Simulation summary

With DFT (r2SCAN), we obtain for Ga2PAs(11-20) (R3m) (9.7 Å thick layer) an electron affinity of 4.3 eV.